Computed values

Task: estimate the HSE06 on r2SCAN+rVV10 geometries result for Na/B co-doped rocksalt ZnO with 4.17% Na and 4.17% B on the cation sites (unstressed, disorder represented by a single Zn₄₄Na₂B₂O₄₈ quasirandom cell) (remark: not checked against measurements).
Answer: VBM relative to wurtzite, aligned at the anions -0.07 eV and ΔEc relative to wurtzite (anion-aligned) 0.22 eV

Task: estimate the DFT-r2SCAN result for hexagonal TiB₂ (titanium diboride) in P6/mmm (AlB₂-type phase, stretched in the [0001] direction under uniaxial stress conditions).
Answer: minimum acoustic wave modulus ρv_min² (17.5% strain in tension) 99.9 GPa and minimum acoustic wave modulus ρv_min² (25% strain in tension) 60.4 GPa

Task: estimate the rev-vdW-DF2 result for SiH4 adsorbed on Si-terminated PtSi(011) (axes b < a < c) precovered with 4.4 PF3 per nm² (1.58 nm² cell) (remark: this method missed its lab check on clean surfaces; the layer rearranges into a lower form than its reference; the search may have missed a lower arrangement of the layer).
Answer: Ead (negative = bound) -0.23 eV and change in E_ads with respect to the pristine surface (positive = less strongly bound) -0.01 eV

Task: estimate the DD-RSH-CAM result for a Kᵢ center in tetragonal barium titanium oxide in P4mm (remark: the perfect host is probably unstable at 0 K; a lower state may be missing; this method missed its lab check).
Answer: E(0/+) - E_VBM 3.69 eV and donor ionization energy (0/+) 0.63 eV

Task: estimate the r2SCAN on r2SCAN+rVV10 geometries result for an N atom (bonded to H and 2 C; donating an H bond to O) of intact adsorbed pyrrole on hydroxylated m-ZrO₂(1̄11) slab with 4.5 bridge-bonded OH per nm² of surface (adsorbate coverage of 0.75 per nm²).
Answer: N Bader charge (ground state) -1.39 e, N Bader charge (core-hole state, incl. hole charge) -1.28 e and increase in the adsorbate's Bader electron population with the core hole (an overestimate of the charge transfer) 0.13

Q: What does DFT-PBEsol give for the band of the bend of OH bonded to Si and Y (one mode per cell) at the reacting site before the step Y-O-H* + HfCl4 → Y-O-HfCl3* + HCl (earlier: YCp3 binds at O-H and loses Cp as CpH, then H2O replaces the grafted group's Cp with OH, releasing CpH (twice)) on OH-terminated α-cristobalite SiO₂(101) with 4.9 single Si-OH groups per nm² (1.6 nm² per periodic cell) (remark: not checked against measurements; one OH had gained or lost an atom beforehand, which the equation doesn't show)?
A: The infrared band strength per cell for out-of-plane polarisation is 51 km/mol.

Q: What does r2SCAN+rVV10 give for the etch step (*Ge)(*GeH)Ge(OH)2 + H2O(g) + NH3(g) → (*Ge)Ge(OH)3 + *GeH2 + NH3(g) (H2O breaking the Ge-Ge chain bond, with NH3 as the proton's relay; once the site has reacted with 1 H2O) on Ge(110), with one H on each top Ge atom (1.36 nm² cell) (remark: its k-points omit Γ, so the gap may be too wide)?
A: The vacuum-aligned lowest unoccupied level of the product slab, free of gaseous products is -3.19 eV.

Q: What does r2SCAN on HSE06 geometries give for Ge_{La}–Ge_{La} in hexagonal lanthanum(III) oxide in P3̄m1 (charge -1, spin 1/2, about C1 symmetry, nucleus: La with 7 O at 2.30 to 2.93 Å, 3.82 Å from the atom with the most spin) (remark: this charge is never the stable one; the isotropic part lacks core polarization)?
A: The isotropic HFCC for lanthanum-139 is 35.6 MHz and the b(¹³⁹La) (A∥ = a_iso + 2b) is 2.50 MHz.

Task: estimate the optB88-vdW//rev-vdW-DF2 result for CCHCHCC at Al-terminated ZrAl₃(110) (D0₂₃ phase) (remark: the same calculation in rev-vdW-DF2 missed its lab check).
Answer: formation energy (reference species: CH₄(g), H₂(g)) 6.64 eV

Task: estimate the r2SCAN ΔSCF result for the metal atom (of those within 4 Å) whose 1s level changes most at interstitial H (charge +1) in melt-quenched amorphous InGaZnO₄ (quench rate 270 K/ps) (remark: not checked against measurements; a learned potential made the glass; without the cell's charged background, about 0.2 eV higher per unit of positive charge; most sites include a lasting rearrangement of the glass).
Answer: In 3d ⟨ΔEb⟩ over 9 In sites (zero at the mean In binding energy of the film without defects) 0.28 eV, lowest In 3d chemical shift from the mean indium binding energy in the defect-free film (9 sites where the atom is indium) -0.03 eV, In 3d core-level shift (CLS) from the mean In 3d BE of the defect-free film, maximum across the 9 sites that are In 0.75 eV and mean In 3d core-level binding-energy shift over the 4 sites bonded to 5 O (relative to the In mean in the defect-free film) 0.40 eV

Task: estimate the optB88-vdW//rev-vdW-DF2 result for breakdown of CCHCC already adsorbed on iridium (100) into CHC* and C2* (remark: the same calculation in rev-vdW-DF2 missed its lab check).
Answer: reaction barrier measured from the adsorbed reactant 1.43 eV

Q: What does r2SCAN on HSE06 geometries give for C_{O}–Ti_{In} in bixbyite indium sesquioxide (charge +2, spin 1/2, on the In site with 6 O at a mean 2.19 Å, about C1 symmetry, nucleus: C with 1 O at 1.37 Å, 1 Ti at 1.99 Å and 2 In at 2.40 to 2.46 Å, part of the defect and with the most spin) (remark: in a test radical the isotropic part was over 25% off the all-electron value)?
A: The isotropic ¹³C hyperfine coupling constant is 93.3 MHz and the ¹³C anisotropic hyperfine parameter b (A∥ = a + 2b) is 50.1 MHz.

Task: estimate the PBEsol ΔSCF on r2SCAN+rVV10 geometries result for an N atom (in a molecule with no bond to the surface; bonded to 2 C and Si; accepting an H bond from O) of intact adsorbed SiMe3(NEt2) on hydroxylated α-Al₂O₃(0001) termination with 15.3 μ-OH/nm² (adsorbate coverage of 0.73 per nm²) (remark: not checked against measurements).
Answer: core-level N 1s binding-energy shift (relative to N bonded to 2 C and Si in gaseous SiMe3(NEt2)) -0.58 eV

Task: estimate the DFT-r2SCAN result for an extra N atom in amorphous Ta50C25N25 (in one cell, at the highest saddle of the easiest endless path, with nearby atoms Ta 2.01, C 2.06, Ta 2.09, Ta 2.13 Å away, without zero-point energy) (remark: not checked against measurements; a most stable site has a host atom moved to another place, and a lower one may have been missed; exchange with the host's own atoms wasn't searched, and may be easier; for H in metallic glasses such barriers are mostly above the measured ones; a learned potential made the glass).
Answer: diffusion activation energy ED 3.26 eV

Q: What does rev-vdW-DF2//r2SCAN+rVV10 give for the removal of one surface atom as H2O(g) on rearranged form of hydroxylated tetragonal SrTiO3(001), SrO-ended, with OH that bridge two Sr and lattice OH, after adsorbing 5.0 HF per nm² (1.21 nm² cell) (remark: not checked against measurements; a rebuilt layer, which a real surface needn't reach; an upper bound)?
A: The minimum removal energy over the sites sampled, any ligands coming from the surface is 0.73 eV.

Q: What does optB88-vdW//rev-vdW-DF2 give for CH₃N(CH₂)CH₂CH(CH₃)O adsorbate on Al/Cu-terminated θ-phase CuAl₂(101) (remark: the same calculation in rev-vdW-DF2 missed its lab check; the surface itself rearranges)?
A: The energy of formation from CH₄(g), NH₃(g), H₂O(g) and H₂(g) is 2.91 eV.

Task: estimate the r2SCAN+rVV10 result for the ligand transfer F* + AlCl(CH3)2 → Cl* + AlF(CH3)2, which hands Cl to a top Pb atom (originally bonded to 7 F) on (111)-oriented β-PbF₂ surface (1.35 nm² slab cell) (remark: not checked against measurements; may include a rearrangement of the surface).
Answer: ΔE_rxn from the most strongly bound state found to the separated products 1.82 eV

Q: What does rev-vdW-DF2 give for H₂O₂ on Rh(111) with 3.0 preadsorbed CH₂CHCH₂ per nm² (slab cell with a surface area of 1.01 nm²) (remark: this method missed its lab check on clean surfaces; an adsorbed state may be short-lived)?
A: The change in E_ads with respect to the pristine surface (positive = less strongly bound) is 0.04 eV.

Task: estimate the DD-r2SCAN result for Sr_{Hf}–Ta_{Hf} in ferroelectric orthorhombic hafnium dioxide (most stable geometry for each charge state) (remark: the supercell may bias an open shell's anisotropy; not checked against measurements).
Answer: minimum principal component of the elastic dipole tensor, charge state -2, Fermi level at the valence band maximum (positive for expansion) 13.1 eV, intermediate principal value of the elastic dipole tensor (positive = expansive) for charge state -2, Fermi level at the VBM 21.4 eV and highest principal component of the elastic dipole tensor, P_max (charge state -2, Fermi level at the valence band maximum, positive for expansion of the host) 26.3 eV

Q: What does r2SCAN on r2SCAN+rVV10 geometries give for the reaction Si-O + CH3OH → Si-OCH3 + H-O of one molecule with one Si-O bond in organosilicate glass (SiCOH) with CH2 as a quarter of its bridges (modelled as Si32C16O48H32) (at one 1.64 Å bond picked for a low transition state, with the attacked Si bonded to 3 O and 1 C, and the leaving O to 2 Si at an angle of 131° to the bond) (remark: barely checked against measurements; the glass is a bond-switching model; probably about 0.2 eV too low, to judge by coupled cluster on molecules; the highest of 2 saddles)?
A: The barrier height ΔE‡ relative to the infinitely separated molecule and glass is 1.16 eV and the activation barrier ΔE‡ referenced to the molecule's most stable precursor state at the bond is 1.47 eV.

Task: estimate the rev-vdW-DF2//r2SCAN+rVV10 result for the reaction HF(g) → HF(surface, split or whole) on 4H-SiC(0001) terminated by one H per top-layer Si atom, after adsorption of 4.1 HF nm⁻² (0.98 nm² slab cell) (remark: r2SCAN+rVV10 missed its lab check on metals; a rebuilt layer, which a real surface needn't reach; on the hexagonally stacked one of this polytype's two terraces).
Answer: mean differential reaction energy over the coverage step from 3.1 per nm² to this coverage -1.10 eV

Q: What does r2SCAN on r2SCAN+rVV10 geometries give for a C atom (in C5H2F6O2; bonded to O and 2 C) of reacted hexafluoroacetylacetone (enol) (inserted into a surface Si-Si bond) on Si(100)-(2×1), with one F on each dimer atom (coverage 0.85 per nm²) (remark: other products may be lower)?
A: The C Bader charge (ground state) is 0.54 e, the C Bader charge (core-hole state, incl. hole charge) is -0.49 e and the increase in the adsorbate's Bader electron population with the core hole (an overestimate of the charge transfer) is 0.21.

Task: estimate the PBEsol on HSE06 geometries result for an Y_{Hf} center in tetragonal HfSiO₄ (hafnium orthosilicate) in I4₁/amd (charge 0, spin 1/2, about C1 symmetry, nucleus: O with 1 Si at 1.66 Å and 2 Hf at 2.20 to 2.28 Å, 2.31 Å from the atom with the most spin) (remark: the defect's images may have set the spin's place).
Answer: ¹⁷O A_iso -29.4 MHz, ¹⁷O anisotropic HFCC A_aniso (A∥ = A_iso + 2A_aniso) -44.8 MHz, oxygen-17 quadrupole coupling constant (QCC) 3.25 MHz and spin density integrated over the atom's Voronoi cell 0.283 electrons

Task: estimate the DFT-r2SCAN result for a Si vacancy with added 3 H near the interface of pseudomorphic Si0.75Ge0.25 on Si(001) (3.4 Å into the Si0.75Ge0.25 from interface 1) (remark: one site in one model; not checked against measurements).
Answer: total binding energy with respect to 3 isolated H atoms (positive = stable), with the charge state held at +1 8.97 eV, E_bind (positive = bound) referenced to 3 H atoms in vacuum, EF = (E_VBM + E_CBM)/2 of Si₀.₇₅Ge₀.₂₅ 8.65 eV and E_bind (positive = bound) referenced to 3 H atoms in vacuum, EF = EC of Si₀.₇₅Ge₀.₂₅ 8.18 eV

Task: estimate the LAK on r2SCAN geometries result for a Ga atom (bonded to 4 O; 3.95 Å from the defect) at an O vacancy holding two H (charge +2; as one H on metal and a hydroxyl; the missing O was bonded to 1 In and 2 Zn; nearest metals Zn at 1.9 Å, Zn at 2.0 Å, In at 2.1 Å, In at 3.3 Å and Ga at 3.4 Å) in amorphous 3:1:2 indium-gallium-zinc oxide (remark: such values missed their lab check; a learned potential made the glass).
Answer: ⁷¹Ga quadrupolar coupling constant C_Q 14.4 MHz

Q: What does RPBE//rev-vdW-DF2 give for the reaction Hf(CpH)Cl* → HfCl* + CpH* on Hf/N-terminated HfN(100) (remark: DFT didn't follow the whole path)?
A: The reaction barrier measured from the adsorbed reactant is 1.88 eV.

Q: What does RPBE give for Ru substituting for Si at the Σ5 (310)[001] symmetric tilt grain boundary in fluorite NiSi2 (one solute atom per 0.92 nm²) (remark: not checked against measurements; may depend strongly on the coverage; the fracture surfaces are metastable; the cut leaves faces that lie above the crystal's plain ones)?
A: The free-surface minus interface segregation energy per solute atom (Rice-Wang, negative = embrittling), with the solute at its as-cleaved surface site is 1.03 eV.

Task: estimate the rev-vdW-DF2 result for a bilayer of WSiGeN4 (N-Ge-N-W-N-Si-N from the bottom) on WSiGeN4 (N-Si-N-W-N-Ge-N from the bottom) in AbBcBbA CbBaBbC stacking (site order: bottom to top, uppercase = anion) (remark: not checked against measurements).
Answer: calculated VBM–CBM gap 1.6 eV

Task: estimate the rev-vdW-DF2 on r2SCAN+rVV10 geometries result for single Ga atom on freestanding pristine monolayer 1T-PtSe₂ (remark: the same calculation in r2SCAN+rVV10 missed its lab check; may not be converged; at its deepest site the atom has taken the place of one Pt, which it pushed off).
Answer: adsorption energy at the most stable site, relative to the isolated atom (positive = bound) 2.38 eV

Q: What does r2SCAN+rVV10 on r2SCAN geometries give for an added Mn atom in organosilicate glass (SiCOH), methyl-to-silicon ratio 2:3 (cell average, taking the minimum-energy configuration from each cell) (remark: not checked against measurements; the glass is a bond-switching model)?
A: The E(+/2+) - E_VBM is 2.85 eV and the E(0/+) - E_VBM is 3.11 eV.

Task: estimate the r2SCAN+rVV10 result for the removal of one surface atom as Ag(g) on clean Ag(111) surface after uptake of 13.9 Br atoms/nm² (0.86 nm² slab cell) (remark: not checked against measurements; a rebuilt layer, which a real surface needn't reach; an upper bound).
Answer: minimum removal energy over the sites sampled, any ligands coming from the surface 3.04 eV

Q: What does r2SCAN + T-matrix and Boltzmann transport give for Mo on Zn's site in wurtzite ZnO in P63mc (charge +2, 2 unpaired electrons, no free-carrier scattering, 1e20 defects/cm³) (remark: this method missed its lab check on dopants that give free carriers; the defect's scattering is probably a little low; leaves out scattering by the defect's spin or reorientation; the longest shear waves are probably too slow; rough, as an atom is too loosely held to be harmonic; its structure depends on the supercell's size)?
A: The defect contribution to the mean phonon scattering rate at 0.5 THz is 0.27 ns⁻¹ and the defect contribution to the mean phonon scattering rate at 1 THz is 14 ns⁻¹.